Relaxed structures from a DFT study of Ce on In's site in InAl7N8 (Cm)

They can include metastable forms and reference structures, such as a clean host or a free molecule. Learned potentials proposed many of the starting structures, and made any amorphous part.

A periodic cell (Al28CeIn3N32, charge +1), relaxed in r2SCAN with forces of up to 0.35 eV/Å left:
64
Lattice="-5.0701 6.3149 5.4776 5.0701 6.3149 -5.4776 -5.1002 6.3149 -5.4806" pbc="T T T"
Al -0.033 11.011 -8.171
N -0.745 9.456 -7.432
Al -2.629 9.463 -7.297
Al -2.516 12.63 -7.301
N -0.593 12.63 -7.313
Al -2.629 15.796 -7.297
N -2.912 6.315 -5.468
N 1.986 6.314 -5.451
In 0.005 9.466 -5.497
N 2.108 9.482 -5.47
In -5.083 12.63 -5.489
N -2.975 12.63 -5.472
Al -0.038 12.63 -5.455
Al -0.024 6.315 -5.434
Al -5.122 9.511 -5.435
N -3.174 9.459 -5.446
Al -5.122 15.747 -5.434
N -3.175 15.801 -5.446
N -0.634 7.788 -4.453
Al -2.504 7.907 -4.507
Al 2.505 7.928 -4.494
N -5.764 10.958 -4.464
Al -2.55 11.05 -4.532
N -0.674 11.152 -4.501
Al -2.55 14.21 -4.532
N -5.764 14.301 -4.463
N -5.779 8.052 -4.435
N -5.778 17.207 -4.435
Al -0.025 11.049 -2.778
N -3.187 4.718 -2.716
N 1.894 4.75 -2.693
Al -0.014 4.754 -2.705
Al -5.103 7.934 -2.693
N -3.187 7.911 -2.716
Al -0.014 7.876 -2.705
N 1.893 7.881 -2.694
Al -5.102 11.03 -2.73
N -3.195 11.02 -2.725
Al -5.102 14.229 -2.73
N -3.195 14.24 -2.725
N -0.769 12.63 -2.056
N -0.725 6.315 -1.958
N -5.815 9.489 -1.954
Al -2.657 12.63 -1.875
N -0.58 3.142 -1.808
Al -2.504 3.155 -1.823
Al -2.611 6.315 -1.822
Al -2.504 9.474 -1.824
N -0.58 9.489 -1.807
Al -7.535 12.63 -1.842
N -5.627 12.629 -1.816
N -3.162 6.315 0.026
In -5.065 9.479 -0.019
N -2.961 9.463 0.008
Ce -0.025 12.63 -0.04
Al -2.54 4.747 0.953
N -5.744 7.793 0.977
Al -2.54 7.883 0.953
Al -7.573 11.038 0.971
Al -2.565 11.016 0.984
N -5.703 11.157 1.024
Al -5.095 7.896 2.7
N -3.182 4.767 2.775
N -3.182 7.863 2.775

A periodic cell (Al28CeIn3N32, charge -1), relaxed in r2SCAN:
64
Lattice="-5.0701 6.3149 5.4776 5.0701 6.3149 -5.4776 -5.1002 6.3149 -5.4806" pbc="T T T"
Al -0.049 11.034 -8.175
N -0.742 9.465 -7.417
Al -2.625 9.476 -7.295
Al -2.513 12.638 -7.288
N -0.594 12.639 -7.255
Al -2.625 15.802 -7.296
N -2.815 6.323 -5.482
Al -0.085 6.324 -5.45
In -0.003 9.485 -5.481
N 2.097 9.486 -5.477
In -5.078 12.639 -5.49
N -2.967 12.639 -5.458
N 1.904 6.324 -5.449
Al -5.119 9.464 -5.45
N -3.153 9.489 -5.442
Al -0.031 12.638 -5.412
Al -5.119 15.813 -5.45
N -3.152 15.788 -5.443
Al -2.513 7.908 -4.52
Al 2.495 7.92 -4.497
N -5.749 10.953 -4.486
Al -2.536 11.062 -4.514
N -0.658 11.161 -4.46
Al -2.536 14.216 -4.514
N -5.75 14.324 -4.486
N -0.638 7.806 -4.446
N -5.829 8.093 -4.392
N -5.828 17.185 -4.392
N -3.196 4.728 -2.713
Al -0.023 4.77 -2.706
N 1.882 4.765 -2.682
Al -5.119 7.928 -2.697
N -3.196 7.92 -2.713
Al -0.023 7.878 -2.706
N 1.882 7.882 -2.681
Al -5.109 11.03 -2.743
N -3.207 11.024 -2.721
Al -0.024 11.068 -2.705
Al -5.11 14.247 -2.743
N -3.208 14.253 -2.721
N -0.809 12.638 -2.065
N -0.735 6.324 -1.955
N -5.812 9.498 -1.94
N -5.633 12.638 -1.856
Al -2.657 12.639 -1.852
Al -2.509 3.17 -1.825
N -0.596 3.192 -1.82
Al -2.62 6.324 -1.825
Al -2.509 9.477 -1.825
N -0.596 9.455 -1.82
Al -7.546 12.639 -1.846
Ce -0.006 0.009 -0.007
N -3.151 6.323 0.029
In -5.073 9.477 -0.003
N -2.973 9.476 0.001
Al -2.526 4.74 0.946
Al -2.526 7.906 0.946
N -5.728 7.801 1.018
Al -2.575 11.043 0.981
Al -7.582 11.053 0.958
N -5.708 11.157 1.031
N -3.161 4.763 2.754
Al -5.094 7.893 2.773
N -3.161 7.885 2.754

A periodic cell (Al28CeIn3N32, charge -1, atomic moments summing to 1.4 μB), relaxed in r2SCAN with forces of up to 0.10 eV/Å left:
64
Lattice="-5.0701 6.3149 5.4776 5.0701 6.3149 -5.4776 -5.1002 6.3149 -5.4806" pbc="T T T"
Al -0.036 11.051 -8.205
N -0.736 9.468 -7.434
Al -2.619 9.471 -7.3
Al -2.514 12.63 -7.289
N -0.604 12.63 -7.256
Al -2.619 15.789 -7.3
N 1.908 6.315 -5.455
In -0.001 9.475 -5.501
N 2.094 9.48 -5.478
In -5.08 12.629 -5.492
N -2.973 12.63 -5.458
Al -0.089 6.315 -5.448
Al -5.119 9.46 -5.438
N -3.153 9.478 -5.446
Al -0.035 12.63 -5.428
Al -5.12 15.798 -5.437
N -3.153 15.782 -5.446
Al -2.499 7.897 -4.52
Al 2.497 7.912 -4.5
N -5.754 10.951 -4.486
Al -2.538 11.052 -4.52
N -0.662 11.148 -4.483
Al -2.538 14.208 -4.519
N -5.754 14.308 -4.486
N -0.622 7.807 -4.442
N -5.842 8.101 -4.402
N -5.842 17.158 -4.402
N -3.177 4.711 -2.714
Al -0.019 4.751 -2.701
N 1.88 4.757 -2.682
Al -5.106 7.893 -2.728
N -3.177 7.919 -2.714
Al -0.019 7.878 -2.701
N 1.881 7.873 -2.682
Al -5.104 11.018 -2.746
N -3.204 11.013 -2.725
Al -0.029 11.068 -2.736
Al -5.104 14.242 -2.746
N -3.204 14.246 -2.725
N -0.811 12.63 -2.1
N -0.731 6.315 -1.958
N -5.806 9.477 -1.957
N -5.622 12.63 -1.862
Al -2.652 12.63 -1.86
Al -2.504 3.156 -1.824
N -0.587 3.16 -1.814
Al -2.618 6.315 -1.832
Al -2.503 9.474 -1.824
N -0.586 9.47 -1.814
Al -7.534 12.63 -1.844
N -3.154 6.315 0.027
In -5.071 9.469 -0.023
N -2.976 9.465 0
Ce -10.142 12.63 -0.017
N -7.834 12.63 -0.007
Al -2.53 4.732 0.947
Al -2.53 7.898 0.947
N -5.732 7.797 0.995
Al -7.569 11.048 0.958
Al -2.573 11.033 0.978
N -5.692 11.138 1.035
Al -5.1 7.877 2.742
N -3.169 4.757 2.76
N -3.169 7.873 2.76

A periodic cell (Al28CeIn3N32, charge -3, atomic moments summing to 1.3 μB), relaxed in r2SCAN with forces of up to 0.13 eV/Å left:
64
Lattice="-5.0701 6.3149 5.4776 5.0701 6.3149 -5.4776 -5.1002 6.3149 -5.4806" pbc="T T T"
Al -0.022 11.004 -8.154
Al -2.443 12.63 -7.529
N -0.749 9.44 -7.384
Al 2.552 9.425 -7.269
Al -2.636 9.46 -7.296
Al -2.636 15.801 -7.297
N -0.513 12.63 -7.242
Al -0.142 6.315 -5.474
Ce 4.791 6.315 -5.474
In 0.036 9.415 -5.456
Al -5.098 9.507 -5.452
N -3.152 9.488 -5.454
In -5.007 12.63 -5.531
N -2.903 12.63 -5.548
Al -5.098 15.753 -5.452
N -3.152 15.773 -5.454
N -2.977 6.315 -5.449
N 2.126 9.416 -5.432
Al -0.026 12.63 -5.41
Al -2.518 11.059 -4.56
Al -2.518 14.201 -4.56
Al -2.603 7.892 -4.507
N -5.755 10.995 -4.509
N -0.642 11.125 -4.484
N -5.755 14.265 -4.509
Al 2.596 7.725 -4.422
N -0.727 7.78 -4.443
N -5.702 8.22 -4.353
N -5.702 17.04 -4.353
Al -5.147 11.031 -2.756
N -3.243 11.014 -2.777
Al -5.147 14.23 -2.756
N -3.243 14.246 -2.777
N -3.178 4.699 -2.661
Al -0.067 4.745 -2.715
N 1.805 4.686 -2.658
Al -5.092 7.941 -2.677
N -3.178 7.931 -2.661
Al -0.067 7.886 -2.715
N 1.805 7.945 -2.658
Al -0.034 11.069 -2.713
N -0.858 12.63 -2.17
N -0.75 6.315 -1.958
N -5.819 9.505 -1.906
N -5.736 12.63 -1.869
Al -2.697 12.63 -1.897
N -0.618 3.158 -1.812
Al -2.63 6.315 -1.795
Al -2.518 9.521 -1.791
N -0.618 9.473 -1.812
Al -7.643 12.63 -1.809
N -3.329 12.63 -0.116
In -5.034 9.53 0.022
N -2.944 9.53 0.045
N -3.152 6.315 0.054
Al -2.526 4.712 0.947
Al -2.525 7.919 0.947
N -5.712 7.821 0.994
Al -7.673 11.054 0.971
N -5.797 11.165 1.035
Al -2.474 11.22 1.056
N -3.178 4.754 2.752
Al -5.104 7.876 2.765
N -3.178 7.877 2.752

A periodic cell (Al28CeIn3N32, charge -3, atomic moments summing to 2.1 μB), relaxed in r2SCAN with forces of up to 0.19 eV/Å left:
64
Lattice="-5.0701 6.3149 5.4776 5.0701 6.3149 -5.4776 -5.1002 6.3149 -5.4806" pbc="T T T"
Al -0.059 11.051 -8.186
N -0.74 9.463 -7.4
Al -2.491 12.63 -7.403
Al -2.626 9.458 -7.294
Al 2.524 9.461 -7.3
Al -2.626 15.802 -7.294
N -0.575 12.63 -7.197
N -2.849 6.315 -5.48
Ce 4.971 6.315 -5.466
N 2.089 9.44 -5.467
In -0.003 9.475 -5.456
In -5.046 12.63 -5.519
N -2.937 12.63 -5.5
N -3.119 9.496 -5.439
Al -0.022 12.63 -5.366
N -3.119 15.765 -5.439
N -0.674 7.784 -4.461
Al -2.548 7.895 -4.526
N -5.734 10.949 -4.531
Al -2.517 11.066 -4.522
Al -2.517 14.194 -4.522
N -5.734 14.312 -4.531
Al 2.524 7.819 -4.443
N -5.837 8.201 -4.356
N -0.64 11.15 -4.413
N -5.837 17.059 -4.357
Al -5.141 11.011 -2.771
N -3.244 11.015 -2.751
Al -5.141 14.249 -2.771
N -3.244 14.246 -2.751
N -3.209 4.713 -2.709
N 1.816 4.713 -2.653
Al -0.067 4.759 -2.719
Al -5.129 7.894 -2.709
N -3.209 7.918 -2.709
Al -0.067 7.872 -2.719
N 1.816 7.918 -2.653
Al -0.013 11.057 -2.616
N -0.883 12.63 -2.089
N -0.761 6.315 -1.964
N -0.664 3.216 -1.851
N -0.664 9.415 -1.851
N -5.81 9.482 -1.923
N -5.681 12.63 -1.884
Al -2.706 12.63 -1.878
Al -2.646 6.315 -1.83
Al -2.546 9.484 -1.822
Al -7.596 12.63 -1.846
Al 0.005 3.108 -0.022
N -3.144 6.315 0.03
In -5.073 9.47 0.021
N -2.981 9.506 0.011
Al 0.005 9.523 -0.022
Al -5.191 12.63 -0.004
N -3.249 12.63 -0.043
Al -2.507 4.708 0.924
Al -2.507 7.923 0.924
Al -7.618 11.051 0.952
Al -2.546 11.126 1.034
N -5.744 11.161 1.016
N -5.71 7.795 1.064
N -3.135 4.748 2.725
N -3.135 7.883 2.725
Al -5.083 7.888 2.862

A periodic cell (Al28CeIn3N32, charge -2, atomic moments summing to 0.8 μB), relaxed in r2SCAN with forces of up to 0.10 eV/Å left:
64
Lattice="-5.0701 6.3149 5.4776 5.0701 6.3149 -5.4776 -5.1002 6.3149 -5.4806" pbc="T T T"
Al -0.041 11.058 -8.195
N -0.746 9.475 -7.429
Al -2.625 9.48 -7.296
Al -2.518 12.639 -7.286
Al -2.625 15.797 -7.296
N -0.607 12.638 -7.25
Ce -5.083 6.323 -5.487
N -2.777 6.324 -5.48
N 1.907 6.324 -5.451
In 0.002 9.485 -5.492
N 2.107 9.489 -5.476
In -5.076 12.638 -5.495
N -2.958 12.639 -5.454
Al -0.089 6.324 -5.443
Al -5.123 9.475 -5.436
N -3.156 9.487 -5.442
Al -0.041 12.638 -5.423
Al -5.123 15.801 -5.436
N -3.156 15.791 -5.442
Al -2.505 7.906 -4.515
Al 2.499 7.921 -4.497
N -5.757 10.961 -4.474
Al -2.539 11.061 -4.515
N -0.665 11.161 -4.471
Al -2.539 14.216 -4.515
N -5.757 14.315 -4.474
N -0.63 7.811 -4.436
N -5.839 8.112 -4.394
N -5.839 17.164 -4.394
N -3.184 4.716 -2.709
Al -0.025 4.762 -2.695
N 1.877 4.766 -2.682
Al -5.112 7.904 -2.717
N -3.184 7.931 -2.709
Al -0.025 7.885 -2.695
N 1.877 7.882 -2.682
Al -5.111 11.028 -2.737
N -3.209 11.023 -2.721
Al -0.032 11.075 -2.727
Al -5.112 14.249 -2.737
N -3.209 14.254 -2.721
N -0.815 12.638 -2.089
N -0.747 6.324 -1.963
N -5.816 9.487 -1.951
N -5.63 12.639 -1.852
Al -2.656 12.639 -1.854
Al -2.506 3.163 -1.82
N -0.59 3.17 -1.81
Al -2.627 6.324 -1.83
Al -2.506 9.485 -1.82
N -0.589 9.478 -1.809
Al -7.543 12.639 -1.839
N -3.158 6.324 0.03
In -5.068 9.477 -0.014
N -2.963 9.473 0.001
Al -2.53 4.742 0.951
N -5.735 7.801 1.007
Al -2.53 7.905 0.951
Al -2.571 11.041 0.981
Al -7.575 11.057 0.963
N -5.7 11.152 1.042
N -3.171 4.766 2.764
Al -5.102 7.887 2.751
N -3.171 7.882 2.763

A periodic cell (Al28CeIn3N32, charge -2, atomic moments summing to 1.7 μB), relaxed in r2SCAN with forces of up to 0.33 eV/Å left:
64
Lattice="-5.0701 6.3149 5.4776 5.0701 6.3149 -5.4776 -5.1002 6.3149 -5.4806" pbc="T T T"
Al -0.045 11.103 -8.212
N -0.727 9.493 -7.431
Al -2.607 9.48 -7.298
Al -2.532 12.639 -7.264
Al -2.614 15.799 -7.297
N -0.633 12.64 -7.192
Ce -5.058 6.305 -5.47
Al -0.101 6.324 -5.461
In -0.022 9.512 -5.483
N 2.073 9.494 -5.486
In -5.082 12.635 -5.489
N 1.9 6.325 -5.442
N -3.114 9.503 -5.434
N -2.976 12.638 -5.433
Al -0.029 12.638 -5.373
N -3.12 15.779 -5.432
N -0.624 7.812 -4.456
Al -2.501 7.909 -4.524
Al 2.469 7.93 -4.498
N -5.733 10.928 -4.513
Al -2.518 11.067 -4.489
Al -2.521 14.209 -4.487
N -5.732 14.344 -4.516
N -5.885 8.117 -4.389
N -0.641 11.166 -4.408
N -5.886 17.146 -4.383
Al -5.117 11.009 -2.759
Al -5.117 14.265 -2.76
N -3.188 4.727 -2.72
Al -0.035 4.775 -2.714
N 1.867 4.768 -2.67
Al -5.119 7.859 -2.736
N -3.19 7.927 -2.722
Al -0.034 7.878 -2.71
N 1.866 7.88 -2.669
N -3.223 11.021 -2.716
N -3.223 14.255 -2.714
Al -0.006 11.077 -2.626
N -0.852 12.64 -2.065
N -0.738 6.326 -1.957
N -5.801 9.468 -1.952
Al -7.544 12.641 -1.856
N -5.628 12.639 -1.877
Al -2.525 3.174 -1.832
N -0.634 3.228 -1.845
Al -2.626 6.327 -1.843
N -0.626 9.431 -1.838
Al -2.522 9.477 -1.831
Al -2.671 12.637 -1.844
Al -0.001 3.089 -0.014
N -3.144 6.323 0.019
In -5.09 9.448 -0.005
N -2.997 9.469 -0.009
Al -0.003 9.547 -0.002
N -7.814 12.639 -0.013
Al -2.509 4.732 0.932
Al -2.509 7.913 0.929
Al -2.6 11.033 0.978
Al -7.571 11.056 0.955
N -5.694 11.152 1.018
N -5.714 7.797 1.067
N -3.129 4.757 2.735
N -3.123 7.895 2.731
Al -5.071 7.896 2.859

A periodic cell (Al28CeIn3N32, atomic moments summing to 0.8 μB), relaxed in r2SCAN with forces of up to 0.10 eV/Å left:
64
Lattice="-5.0701 6.3149 5.4776 5.0701 6.3149 -5.4776 -5.1002 6.3149 -5.4806" pbc="T T T"
Al -0.043 11.009 -8.181
N -0.745 9.449 -7.424
Al -2.628 9.461 -7.298
Al -2.511 12.63 -7.299
N -0.592 12.63 -7.3
Al -2.628 15.798 -7.298
N -2.818 6.315 -5.475
N 1.946 6.315 -5.45
In 0.007 9.467 -5.495
N 2.105 9.484 -5.476
In -5.08 12.63 -5.493
N -2.972 12.63 -5.469
Al -0.051 6.315 -5.438
Al -5.129 9.494 -5.431
N -3.171 9.461 -5.446
Al -0.04 12.63 -5.449
Al -5.129 15.765 -5.431
N -3.171 15.799 -5.446
Al -2.492 7.899 -4.514
Al 2.507 7.923 -4.497
N -5.762 10.963 -4.471
Al -2.547 11.048 -4.529
N -0.672 11.148 -4.501
Al -2.547 14.212 -4.529
N -5.762 14.296 -4.471
N -0.622 7.798 -4.443
N -5.809 8.093 -4.409
N -5.809 17.166 -4.409
Al -0.034 11.063 -2.761
N -3.189 4.719 -2.719
Al -0.012 4.752 -2.701
N 1.892 4.751 -2.687
Al -5.113 7.935 -2.704
N -3.189 7.911 -2.719
Al -0.012 7.878 -2.701
N 1.892 7.878 -2.687
Al -5.102 11.028 -2.737
N -3.199 11.014 -2.727
Al -5.102 14.231 -2.737
N -3.199 14.245 -2.727
N -0.795 12.63 -2.094
N -0.728 6.315 -1.96
N -5.815 9.496 -1.946
Al -2.649 12.63 -1.869
Al -2.504 3.159 -1.827
N -0.583 3.152 -1.811
Al -2.616 6.315 -1.826
Al -2.504 9.471 -1.827
N -0.583 9.478 -1.811
Al -7.527 12.63 -1.84
N -5.618 12.63 -1.837
N -3.162 6.315 0.025
In -5.063 9.477 -0.017
N -2.965 9.46 0.002
Al -2.537 4.743 0.951
N -5.742 7.796 0.977
Al -2.537 7.887 0.951
Al -7.562 11.045 0.963
Al -2.564 11.021 0.98
N -5.692 11.147 1.034
Al -5.104 7.881 2.716
N -3.179 4.765 2.767
N -3.179 7.865 2.767
Ce -5.069 6.315 5.455

A periodic cell (Al28CeIn3N32, charge +2, atomic moments summing to 0.8 μB), relaxed in r2SCAN:
64
Lattice="-5.0701 6.3149 5.4776 5.0701 6.3149 -5.4776 -5.1002 6.3149 -5.4806" pbc="T T T"
Al -0.017 11.032 -8.164
N -0.741 9.474 -7.436
Al -2.621 9.474 -7.289
Al -2.513 12.63 -7.292
N -0.592 12.63 -7.3
Al -2.621 15.785 -7.289
N 2 6.315 -5.46
In 0.007 9.45 -5.502
N 2.117 9.47 -5.454
In -5.082 12.629 -5.474
N -2.974 12.63 -5.464
Al -0.028 12.63 -5.455
N -2.985 6.315 -5.442
Al -0.028 6.315 -5.422
Al -5.102 9.507 -5.435
N -3.169 9.46 -5.442
Al -5.102 15.752 -5.435
N -3.169 15.8 -5.442
Al -2.526 7.91 -4.489
Al 2.512 7.916 -4.484
N -5.74 7.991 -4.453
N -5.762 10.942 -4.461
Al -2.558 11.047 -4.532
N -0.674 11.152 -4.499
Al -2.558 14.212 -4.532
N -5.762 14.317 -4.461
N -5.74 17.268 -4.453
N -0.65 7.784 -4.449
Al 0.007 10.987 -2.807
N -3.18 4.715 -2.696
Al -0.014 4.761 -2.701
N 1.896 4.753 -2.694
Al -5.087 7.913 -2.687
N -3.18 7.915 -2.696
Al -0.014 7.868 -2.701
N 1.896 7.877 -2.694
Al -5.112 11.018 -2.727
N -3.205 11.014 -2.724
Al -5.112 14.242 -2.727
N -3.205 14.246 -2.724
N -0.81 12.63 -2.199
N -5.812 9.47 -1.959
N -0.72 6.315 -1.944
Al -2.736 12.63 -1.889
N -0.577 3.137 -1.8
Al -2.504 3.155 -1.813
Al -2.604 6.315 -1.81
Al -2.504 9.475 -1.813
N -0.577 9.493 -1.8
Al -7.538 12.63 -1.836
N -5.633 12.63 -1.802
Ce -0.067 12.629 -0.161
N -3.157 6.315 0.037
In -5.063 9.495 -0.025
N -2.953 9.475 0.024
Al -2.533 4.745 0.955
N -5.744 7.793 0.979
Al -2.533 7.885 0.955
Al -7.596 11.035 0.989
Al -2.559 11.029 0.994
N -5.72 11.161 1.028
Al -5.063 7.958 2.671
N -3.175 4.766 2.787
N -3.175 7.864 2.787

A periodic cell (Al56CeIn7N64, charge +1), relaxed in r2SCAN with forces of up to 0.13 eV/Å left:
128
Lattice="-10.1702 -6.3149 -0.003 10.1702 -6.3149 0.003 0.0301 -6.3149 10.9582" pbc="T T T"
N -2.965 -9.463 0.002
N 1.928 -9.479 0.029
Al -0.022 -9.427 0.043
N -7.993 -6.315 0.004
Al -5.101 -6.314 0.037
N -3.154 -6.315 0.022
N 2.133 -6.315 0.007
Al 5.081 -6.314 0.035
N 7.086 -6.315 0.021
N -2.965 -3.167 0.002
Al -0.022 -3.204 0.044
N 1.928 -3.15 0.029
Al -2.57 -11.014 0.978
Al 2.591 -11.034 0.974
N -0.681 -10.894 1.045
N -0.659 -7.988 1.019
Al -7.579 -7.91 0.971
Al -2.538 -7.884 0.957
Al 2.563 -7.887 0.959
Al 7.6 -7.93 0.981
N -5.72 -7.785 1.019
N 4.447 -7.778 1.01
N 4.447 -4.85 1.01
N -5.721 -4.843 1.019
Al -2.538 -4.745 0.957
Al 2.563 -4.742 0.959
N -0.659 -4.642 1.019
N -0.681 -1.736 1.044
N -3.181 -11.066 2.772
Al -0.008 -11.012 2.792
N 1.904 -11.035 2.762
N -8.266 -7.909 2.758
Al -5.081 -7.875 2.764
N -3.171 -7.875 2.765
Al -0.004 -7.904 2.758
N 1.914 -7.911 2.761
Al 5.075 -7.876 2.763
N 6.989 -7.878 2.775
Al 10.163 -7.932 2.795
Al -5.081 -4.753 2.763
N -3.171 -4.755 2.765
Al 5.074 -4.753 2.763
Al -0.004 -4.726 2.758
N 1.914 -4.718 2.762
N -0.709 -9.46 3.53
N -5.793 -6.314 3.519
N 4.377 -6.314 3.525
N -0.709 -3.169 3.529
Al -2.497 -12.629 3.656
N -0.571 -12.629 3.657
Al 2.493 -12.63 3.659
Al -7.571 -9.476 3.653
N -5.655 -9.472 3.662
Al -2.598 -9.466 3.659
Al 2.599 -9.468 3.656
N 4.515 -9.471 3.664
Al 7.572 -9.478 3.661
Al -2.487 -6.315 3.653
N -0.567 -6.315 3.659
Al 2.49 -6.315 3.656
In -5.059 -12.63 5.476
N -2.947 -12.63 5.484
Al -0.005 -12.63 5.522
N 1.943 -12.63 5.506
In -10.14 -9.465 5.469
N -8.032 -9.474 5.483
Al -5.095 -9.472 5.513
N -3.145 -9.478 5.503
In 0.031 -9.481 5.472
N 2.138 -9.471 5.486
Al 5.075 -9.473 5.516
N 7.026 -9.466 5.506
In -5.065 -6.315 5.475
N -2.954 -6.315 5.482
Al -0.008 -6.315 5.498
N 1.943 -6.315 5.508
Al -2.518 -14.207 6.433
Al 2.565 -14.21 6.434
Al -7.602 -11.052 6.427
Al -2.519 -11.053 6.433
Al 2.565 -11.05 6.434
Al 7.64 -11.047 6.421
Al -2.53 -7.898 6.418
Al 2.568 -7.893 6.43
N -0.639 -14.097 6.495
N -0.64 -11.164 6.496
N -5.727 -10.939 6.493
N 4.44 -10.938 6.491
N -5.731 -8.006 6.488
N 4.443 -8.006 6.496
N -0.65 -7.788 6.46
N -0.65 -4.843 6.461
N -3.153 -14.227 8.241
Al 0.013 -14.187 8.234
N 1.928 -14.191 8.245
N -8.258 -11.079 8.248
Al 0.013 -11.074 8.235
N 1.927 -11.069 8.245
Al -5.064 -11.03 8.228
N -3.153 -11.033 8.241
Al 5.085 -11.025 8.229
N 6.998 -11.021 8.232
Al -5.086 -7.919 8.225
N -3.172 -7.924 8.229
Al 0.001 -7.9 8.174
Al 5.107 -7.915 8.231
Al 0.001 -4.731 8.175
N 1.913 -7.866 8.251
N -0.744 -6.316 8.902
N -0.688 -12.63 9.004
N -5.782 -9.478 8.998
N 4.388 -9.467 9.001
Al -2.481 -15.785 9.129
N -0.553 -15.802 9.148
Al 2.503 -15.787 9.13
Al -7.51 -12.63 9.107
N -5.614 -12.63 9.135
Al -2.578 -12.63 9.13
Al 2.62 -12.63 9.134
N 4.549 -12.63 9.146
Al 7.536 -12.63 9.077
Al -2.482 -9.475 9.129
N -0.553 -9.458 9.148
Al 2.503 -9.473 9.129
In -5.045 -15.785 10.945
In -5.045 -9.474 10.945
Ce -0.001 -6.314 10.913
In 0.053 -12.63 10.951

A periodic cell (Al56CeIn7N64, atomic moments summing to 0.8 μB), relaxed in r2SCAN with forces of up to 0.16 eV/Å left:
128
Lattice="-10.1702 -6.3149 -0.003 10.1702 -6.3149 0.003 0.0301 -6.3149 10.9582" pbc="T T T"
N -2.97 -9.462 0.002
N 1.934 -9.476 0.036
Al -0.03 -9.447 0.05
N -7.89 -6.315 0.004
Al -5.126 -6.315 0.039
N -3.162 -6.315 0.028
N 2.127 -6.315 0.01
Al 5.076 -6.315 0.041
N 7.05 -6.315 0.028
N -2.97 -3.168 0.002
Al -0.031 -3.184 0.05
N 1.933 -3.154 0.036
Al -2.558 -11.021 0.978
Al 2.606 -11.043 0.971
N -0.66 -7.985 1.02
Al -7.564 -7.902 0.967
Al -2.54 -7.887 0.958
Al 2.557 -7.89 0.961
Al 7.612 -7.924 0.981
N -5.699 -7.799 1.032
N 4.438 -7.778 1.019
N 4.438 -4.851 1.019
N -5.699 -4.83 1.032
Al -2.54 -4.743 0.958
Al 2.557 -4.739 0.961
N -0.659 -4.646 1.02
N -0.704 -10.859 1.071
N -0.704 -1.771 1.07
N -3.187 -11.067 2.78
Al -0.01 -11.016 2.779
N 1.913 -11.034 2.764
N -8.257 -7.911 2.761
Al -5.071 -7.878 2.771
N -3.162 -7.875 2.774
Al -0.007 -7.909 2.76
N 1.912 -7.913 2.766
Al 5.074 -7.877 2.768
N 6.984 -7.878 2.783
Al -5.071 -4.751 2.771
N -3.162 -4.754 2.774
Al 5.074 -4.753 2.768
Al -0.006 -4.721 2.76
N 1.912 -4.717 2.767
Al -0.01 -1.613 2.779
N -0.704 -9.461 3.542
N -5.786 -6.315 3.524
N 4.373 -6.315 3.529
N -0.704 -3.169 3.541
Al -2.492 -12.629 3.658
N -0.569 -12.63 3.671
Al 2.494 -12.63 3.656
Al -7.572 -9.472 3.656
N -5.654 -9.471 3.67
Al -2.59 -9.471 3.663
Al 2.599 -9.472 3.659
N 4.517 -9.473 3.672
Al 7.58 -9.474 3.665
Al -2.479 -6.315 3.66
N -0.562 -6.315 3.665
Al 2.487 -6.315 3.657
In -5.059 -12.63 5.476
N -2.948 -12.63 5.489
Al -0.005 -12.629 5.521
N 1.946 -12.63 5.508
In -10.135 -9.463 5.477
N -8.028 -9.472 5.487
Al -5.092 -9.473 5.518
N -3.143 -9.474 5.508
In 0.035 -9.482 5.48
N 2.143 -9.473 5.49
Al 5.078 -9.471 5.52
N 7.028 -9.47 5.511
In -5.059 -6.315 5.48
N -2.949 -6.315 5.489
Al -0.007 -6.315 5.51
N 1.945 -6.315 5.509
Al -2.517 -14.208 6.435
Al 2.565 -14.209 6.439
Al -7.603 -11.051 6.434
Al -2.517 -11.051 6.435
Al 2.566 -11.05 6.439
Al 7.649 -11.049 6.434
Al -2.521 -7.896 6.431
Al 2.567 -7.893 6.437
N -0.639 -14.093 6.497
N -0.64 -11.166 6.498
N -5.726 -10.94 6.493
N 4.44 -10.939 6.494
N -5.731 -8.005 6.491
N 4.444 -8.004 6.497
N -0.643 -7.793 6.465
N -0.644 -4.838 6.466
N -3.151 -14.228 8.241
Al 0.008 -14.188 8.238
N 1.925 -14.192 8.249
N -8.251 -11.078 8.244
Al 0.008 -11.072 8.238
N 1.925 -11.068 8.248
Al -5.06 -11.03 8.228
N -3.151 -11.031 8.241
Al 5.084 -11.026 8.235
N 6.99 -11.019 8.237
Al -5.087 -7.918 8.232
N -3.18 -7.925 8.234
Al -0.005 -7.883 8.2
N 1.919 -7.867 8.248
Al 5.11 -7.914 8.231
Al -0.005 -4.747 8.201
N -0.764 -6.315 8.876
N -0.694 -12.63 9.003
N -5.785 -9.48 8.998
N 4.385 -9.464 9.001
Al -2.477 -15.787 9.132
N -0.554 -15.788 9.143
Al 2.498 -15.793 9.137
Al -7.503 -12.63 9.117
N -5.6 -12.629 9.122
Al -2.585 -12.63 9.138
Al 2.614 -12.63 9.138
N 4.538 -12.629 9.148
Al 7.553 -12.63 9.094
Al -2.477 -9.472 9.132
N -0.554 -9.471 9.143
Al 2.497 -9.466 9.137
In -5.044 -9.466 10.945
In 5.126 -9.479 10.948
Ce 0.044 -6.315 10.93
In 0.046 -12.63 10.951
